Calculated properties

| Formula | Space group | Method | E$_{f}$ [eV per atom] |
|---|---|---|---|
| YBaBS$_{4}$ | C2/m | PET-MAD-S 1.6+D3(BJ) (machine-learned potential) | -1.89 |